Computed values

Task: estimate the r²SCAN result for TaNbIr6 [P4/mmm].
Answer: formation energy -0.71 eV/atom

Task: estimate the r²SCAN result for the calcium lanthanum palladium silicide CaLaPd5Si2 [P4/mmm, #123].
Answer: formation energy -0.85 eV/atom

Q: What does r²SCAN give for hcp Au [P63/mmc]?
A: The absorption of a small sphere in water (400 to 700 nm) is 31 μm²/μm³ and the absorption of a small sphere in water (700 to 1350 nm) is 0.89 μm²/μm³.

Task: estimate the r²SCAN+rVV10 shifted to the HSE06 gap result for SrLaSe2F [P4/nmm, #129].
Answer: refractive index at 589 nm (across c) 2.41 and refractive index at 589 nm (along c) 2.54

Q: What does r²SCAN give for NdMoBO6 [P21/c]?
A: The quadrupole coupling size (B) is 2.69 MHz and the highest NQR line (B) is 1.40 MHz.

Q: What does HSE06 give for the potassium strontium americium oxide K3Sr2AmO6 [C2/m, #12]?
A: The computed least direct gap is 2.85 eV.

Q: What does r²SCAN give for the magnesium gallium hafnium oxide MgGa2HfO6 [R3, #146]?
A: The bulk over shear modulus is 2.28, the longitudinal sound speed is 6.56 km/s, the transverse sound speed is 3.45 km/s, the mean sound speed is 3.86 km/s, the Debye temperature is 525 K and the minimum lattice thermal conductivity is 1.6 W/(m K).

Q: What does r²SCAN give for PtCu2Au3 [C2/m]?
A: The permittivity at 633 nm (ε1) is -9.9 and the permittivity at 633 nm (ε2) is 15.

Task: estimate the r²SCAN result for intermetallic BaAu2In [P63/mmc, #194].
Answer: electrons per atom (filled shells, In 5p) 2.6 and band centre from the Fermi level (filled shells, In 5p) -2.82 eV

Q: What does r²SCAN give for intermetallic CaMg4Sn2 [P42/mnm, #136]?
A: The formation energy is -0.34 eV/atom.

Q: What does r²SCAN+rVV10 give for the silver chloride AgCl3 [R-3m, #166]?
A: The volume is 25.3 Å³/atom.

Q: What does r²SCAN give for intermetallic Zn9GaAl2 [P4/mmm, #123]?
A: The resistivity times mean free path along worst axis is 7.43 ×10⁻¹⁶ Ω m².

Q: What does r²SCAN give for Sr2Mn2P2N [C2/m, #12]?
A: The mean Bader basin volume (Sr) is 18.2 Å³, the mean Bader basin volume (Mn) is 12.3 Å³, the mean Bader basin volume (P) is 28.3 Å³ and the mean Bader basin volume (N) is 15.6 Å³.

Q: What does r²SCAN give for Sc6As2P3Te [C2/m, #12]?
A: The volume is 20.4 Å³/atom.

Task: estimate the r²SCAN+rVV10 result for Tl2PmSmSe4 [P2/m].
Answer: electron density of states mass 1.9 m_e, effective density of conduction states at 300 K 6.3e+19 per cm³, distance to the next conduction band 0.02 eV, hole mass 0.28 m_e, hole density of states mass 0.29 m_e and effective density of valence states at 300 K 4e+18 per cm³

Q: What does r²SCAN give for intermetallic Mg15In [P-6m2, #187]?
A: The reflectance (450 nm) is 91 %, the reflectance (550 nm) is 90 %, the reflectance (633 nm) is 90 % and the reflectance (650 nm) is 90 %.

Q: What does r²SCAN give for K9Eu3Si12O32F2 [P-1]?
A: The energy above hull is 0.0 meV/atom, the cohesive energy is 5.74 eV/atom and the density is 3.16 g/cm³.

Q: What does r²SCAN+U give for Fe5(PO4)2(P2O7)2 [P21, #4]?
A: The formation energy is -2.21 eV/atom.

Q: What does r²SCAN give for intermetallic Zr4Rh5Ir [C2/m, #12]?
A: The unscreened plasma energy of free electrons is 3.21 eV, the least unscreened plasma energy over polarisations is 2.81 eV, the lowest plasmon is 10.94 eV, the sunlight absorbed by an opaque piece is 44 %, the daylight through a 10 nm film is 21 % and the width of hyperbolic range is 0.00 eV.

Task: estimate the r²SCAN+rVV10 shifted to the HSE06 gap result for the potassium niobium sulfide KNbS3 [P21/m, #11].
Answer: refractive index at long wavelengths 2.66, electronic permittivity 7.10, refractive index at 589 nm 2.67, birefringence at long wavelengths 0.667, birefringence at 589 nm 0.177 and onset of direct absorption at 1 per μm 1.30 eV

Task: estimate the r²SCAN+U result for SrGeMoO5 [C2/c, #15] (remark: elastically unstable).
Answer: elastic constant (C46) 18.4 GPa

Task: estimate the r²SCAN result for the barium copper sulfide BaCu2S3 [Immm, #71].
Answer: plasma frequency 3.82 eV, rms Fermi velocity 4.85 ×10⁵ m/s, resistivity times mean free path 18.1 ×10⁻¹⁶ Ω m², lowest plasma frequency 2.04 eV, highest plasma frequency 5.68 eV and resistivity times mean free path along best axis 9.53 ×10⁻¹⁶ Ω m²

Q: What does r²SCAN give for K2Nd(NO3)5·2H2O [Fdd2]?
A: The bulk over shear modulus is 2.31, the longitudinal sound speed is 3.74 km/s, the transverse sound speed is 1.96 km/s, the mean sound speed is 2.19 km/s, the Debye temperature is 281 K and the minimum lattice thermal conductivity is 0.79 W/(m K).

Task: estimate the r²SCAN result for the barium rhodium tungsten oxide Ba3Rh2WO9 [P63/mmc, #194].
Answer: hole mass (in the ab plane) 4.2 m_e and hole mass (along c) 2.4 m_e